Task: estimate the rev-vdW-DF2 result for the surface reaction Ta(CH3)3Cl2(ads) + AlH3(ads) → Ta(CH3)3Cl(ads) + AlH3Cl(ads) on Al-terminated Al3Ta(110) (remark: this method puts whole depositions too far uphill; an adsorbed state has a lower form, perhaps behind a barrier).
Answer: reaction energy with each species adsorbed separately -1.77 eV

Task: estimate the optB88-vdW//rev-vdW-DF2 result for the surface reaction NbI5(ads) + SiCl3(ads) → NbI4(ads) + SiCl3I(ads) on Si-terminated NbSi2(10-12) (remark: this method puts whole depositions too far uphill; the surface itself rearranges).
Answer: reaction energy with each species adsorbed separately -0.03 eV

Q: What does PBE0-D3(BJ) on r²SCAN+rVV10 geometries give for the reaction Zr-O + HF → Zr-F + H-O of one molecule with one Zr-O bond in amorphous Zr2Al2O7 (mean over 2 typical bonds) (remark: the same calculation in r2SCAN+rVV10 missed its lab check on reaction energies; a learned potential made the glass; the search is unsure in glasses with a metal; many such bonds gave no path; at some sites the attacked bond doesn't fully break)?
A: The ΔE_rxn (vs. free molecule + empty glass, negative = favourable) is 0.26 eV.

Task: estimate the r²SCAN+rVV10//rev-vdW-DF2 result for the surface step C2H2* + O* → CHC* + OH* on the (111) face of platinum (remark: not checked against measurements).
Answer: reaction energy with each species adsorbed separately 0.65 eV

Q: What does ωB97M-V//r²SCAN+rVV10 give for the reaction SiHCl3(g) → SiHCl2* + Cl* (dissociative adsorption) at two neighbouring top atoms (bare Si and bare Si) on 4H-SiC(0001) with H on all other sites (0.98 nm² simulation cell) (remark: not checked against measurements; its electronic state is in doubt)?
A: The energy change on going from the separated reactants to the product is -3.43 eV.

Q: What does optB88-vdW//rev-vdW-DF2 give for the reaction Ru(dmpd)* + O* → Ru(CH3C(CH2)CC(CH2)CH3)* + OH* on Ru(10-11) (dmpd: 2,4-dimethylpentadienyl) (remark: this method puts whole depositions too far uphill)?
A: The reaction energy with each species adsorbed separately is 0.52 eV.

Q: What does RPBE//rev-vdW-DF2 give for Al(CH3)2F(ads) → Al(CH3)2(ads) + F(ads) on the Mo(110) surface (remark: this method puts whole depositions too far uphill; a pose with a barely broken bond is lower)?
A: The reaction energy with each species adsorbed separately is 0.42 eV.

Q: What does RPBE//rev-vdW-DF2 give for amidinate ligand loss Al(Me-amd)Cl2* → AlCl2* + Me-amd* on mixed Al/Sc-terminated Al3Sc(111) (Me-amd: N,N'-dimethylacetamidinate) (remark: this method puts whole depositions too far uphill; a pose with a barely broken bond is lower)?
A: The reaction energy with each species adsorbed separately is 0.27 eV.